Task: estimate the PBE0 result for RbTlEr4Ta2W4O24 [P-1].
Answer: energy of formation -2.78 eV/atom

Task: estimate the GGA-PBEsol result for niobium nitride [R-3m].
Answer: shear modulus 156 GPa and Young's modulus 406 GPa
Experimentally, NbN (phase not stated) has a shear modulus of 156 GPa (isotropic average). Experimentally, NbN (ε, hexagonal, P63/mmc) has a Young's modulus of 480 GPa.

Q: What does GGA-PBEsol give for Zr2N [P42/mnm]?
A: The energy of formation is -1.38 eV/atom.

Task: estimate the r²SCAN result for Sr3MoO6 [P21/c].
Answer: shear modulus 46 GPa and Young's modulus 121 GPa